crystal; case; method; remark; E_seg at the most stable site vs. the same site type in bulk RuAl (negative if bound) [eV]
Σ3 (111)[1-10] symmetric tilt grain boundary of CsCl-structured RuAl with F in interstitial sites; segregant areal density 1.62 nm^-2; r2SCAN meta-GGA; not checked against measurements; -2.42